Calculated properties

Formula, Symmetry, Theory, Result
CsAu₂PSe₄, I222, r2SCAN+rVV10, magnitude of the Au quadrupole coupling constant 558 MHz; highest zero-field quadrupole resonance frequency of the Au nuclei 283 MHz
Sc₂NiIrAl₄, Amm2, r2SCAN, magnitude of the Ir quadrupole coupling constant 83.9 MHz; highest zero-field quadrupole resonance frequency of the Ir nuclei 43.0 MHz
Zr2AuGa, P4/mmm, r2SCAN, magnitude of the Au quadrupole coupling constant 225 MHz; highest zero-field quadrupole resonance frequency of the Au nuclei 112 MHz
Y₃RuAu₂, P4/mmm, r2SCAN, magnitude of the Au quadrupole coupling constant 67.6 MHz; highest zero-field quadrupole resonance frequency of the Au nuclei 33.8 MHz
Ba₂Au₆GaSi₂, R3̄m, r2SCAN, magnitude of the Au quadrupole coupling constant 496 MHz; highest zero-field quadrupole resonance frequency of the Au nuclei 250 MHz
La2Rh3IrSi4, P-4m2, r2SCAN, magnitude of the Ir quadrupole coupling constant 141 MHz; highest zero-field quadrupole resonance frequency of the Ir nuclei 70.3 MHz
MnSbO4, I41md, r2SCAN+U, magnitude of the Sb quadrupole coupling constant 64.6 MHz; highest zero-field quadrupole resonance frequency of the Sb nuclei 18.8 MHz
Sr3Ir2O9, R-3c, r2SCAN, magnitude of the Ir quadrupole coupling constant 16.3 MHz; highest zero-field quadrupole resonance frequency of the Ir nuclei 8.15 MHz
CuHg₂InS₄, Pmn2₁, r2SCAN, magnitude of the Hg quadrupole coupling constant 44.3 MHz; highest zero-field quadrupole resonance frequency of the Hg nuclei 23.2 MHz
Ca2Cu3AuGe4, P-4m2, r2SCAN, magnitude of the Au quadrupole coupling constant 41.6 MHz; highest zero-field quadrupole resonance frequency of the Au nuclei 20.8 MHz
CsAuSe₂, P4/mbm, r2SCAN+rVV10, magnitude of the Au quadrupole coupling constant 267 MHz; highest zero-field quadrupole resonance frequency of the Au nuclei 139 MHz
SrAuZn₁₁, C2/m, r2SCAN, magnitude of the Au quadrupole coupling constant 32.2 MHz; highest zero-field quadrupole resonance frequency of the Au nuclei 16.2 MHz
LaTiAs, P4/nmm, r2SCAN, magnitude of the Ti quadrupole coupling constant 11.3 MHz; highest zero-field quadrupole resonance frequency of the Ti nuclei 2.42 MHz
RbAuSe, Cmcm, r2SCAN+rVV10, magnitude of the Au quadrupole coupling constant 644 MHz; highest zero-field quadrupole resonance frequency of the Au nuclei 322 MHz
Cs4OsO4, I4/m, r2SCAN, magnitude of the Os quadrupole coupling constant 607 MHz; highest zero-field quadrupole resonance frequency of the Os nuclei 304 MHz; main component V_zz of the EFG tensor at O -1.95 ×10²¹ V/m²
MgHgZn₂Se₄, I4̄2m, r2SCAN+rVV10, magnitude of the Hg quadrupole coupling constant 42.1 MHz; highest zero-field quadrupole resonance frequency of the Hg nuclei 21.0 MHz
CaIr₂Zn₃, Cmcm, r2SCAN, magnitude of the Ir quadrupole coupling constant 752 MHz; highest zero-field quadrupole resonance frequency of the Ir nuclei 381 MHz
HfAu₂Zn, P6₃/mmc, r2SCAN, magnitude of the Au quadrupole coupling constant 16.9 MHz; highest zero-field quadrupole resonance frequency of the Au nuclei 8.44 MHz
SrIrZn₃, C2/m, r2SCAN, magnitude of the Ir quadrupole coupling constant 124 MHz; highest zero-field quadrupole resonance frequency of the Ir nuclei 64.9 MHz
MgIrAs, Pnma, r2SCAN, magnitude of the Ir quadrupole coupling constant 287 MHz; highest zero-field quadrupole resonance frequency of the Ir nuclei 157 MHz
MnIr3, Pm-3m, r2SCAN, magnitude of the Ir quadrupole coupling constant 119 MHz; highest zero-field quadrupole resonance frequency of the Ir nuclei 59.3 MHz
BaAu₂SnSe₄, C222₁, r2SCAN+rVV10, magnitude of the Au quadrupole coupling constant 545 MHz; highest zero-field quadrupole resonance frequency of the Au nuclei 274 MHz
CaIrSb, Pnma, r2SCAN, magnitude of the Ir quadrupole coupling constant 368 MHz; highest zero-field quadrupole resonance frequency of the Ir nuclei 185 MHz
Ba2Ir2Sn2N, C2/m, r2SCAN, magnitude of the Ir quadrupole coupling constant 155 MHz; highest zero-field quadrupole resonance frequency of the Ir nuclei 89.4 MHz
Zr₃NiIr₂Zn₂Al, Amm2, r2SCAN, magnitude of the Ir quadrupole coupling constant 683 MHz; highest zero-field quadrupole resonance frequency of the Ir nuclei 343 MHz
ScTiN, Pnma, r2SCAN, magnitude of the Ti quadrupole coupling constant 5.82 MHz; highest zero-field quadrupole resonance frequency of the Ti nuclei 1.14 MHz; main component V_zz of the EFG tensor at N -0.46 ×10²¹ V/m²; EFG asymmetry parameter η at the N site 0.59; magnitude of the N quadrupole coupling constant 0.228 MHz; highest zero-field quadrupole resonance frequency of the N nuclei 0.204 MHz
La₈RhIr₃Au₃, R3̄m, r2SCAN, magnitude of the Au quadrupole coupling constant 29.0 MHz; highest zero-field quadrupole resonance frequency of the Au nuclei 14.5 MHz
CaIrCuSi₂, I4̄m2, r2SCAN, magnitude of the Ir quadrupole coupling constant 264 MHz; highest zero-field quadrupole resonance frequency of the Ir nuclei 132 MHz
Nb₆MoIr, Amm2, r2SCAN, magnitude of the Ir quadrupole coupling constant 75.1 MHz; highest zero-field quadrupole resonance frequency of the Ir nuclei 40.1 MHz
ZnAu₂GeTe₄, I4̄2m, r2SCAN+rVV10, magnitude of the Au quadrupole coupling constant 44.7 MHz; highest zero-field quadrupole resonance frequency of the Au nuclei 22.4 MHz
C₂₈H₂₄HgN₂O₂S₂, P1̄, r2SCAN+rVV10, magnitude of the Hg quadrupole coupling constant 659 MHz; highest zero-field quadrupole resonance frequency of the Hg nuclei 334 MHz
Sr₂IrGa₆, P3̄m1, r2SCAN, magnitude of the Ir quadrupole coupling constant 151 MHz; highest zero-field quadrupole resonance frequency of the Ir nuclei 75.4 MHz